Computed values

Q: What does PET-MAD-S 1.6 (machine-learned potential) give for CdZn4S4Te (R3m) (remark: without LO-TO splitting)?
A: The top optical phonon is 340 cm-1.